Simulation summary

[r2SCAN] Al2Cu3Ti (space group P63/mmc, #194), indium-for-aluminum substitution, substitution level 1/12: substitutional energy = 0.85 eV
[SevenNet-0 (machine-learned potential)] Au2Cu2In5Ni6 (space group P3m1, #156), iron-for-nickel substitution (site 2 of 6), substitution level 1/18: substitutional energy = 0.83 eV
[SevenNet-l3i5 (machine-learned potential)] Ni4Pd3PtSi8 (space group Pm, #6), cobalt-for-nickel substitution (10-fold site), substitution level 1/8: substitutional energy = 0.01 eV
[vdW-DF-C09] In2Pt3 (space group P63/mmc, #194), tin-for-indium substitution (site 1 of 3), substitution level 1/16 (remark: doubtful: it includes the strain energy of another functional's geometry): substitutional energy = 0.11 eV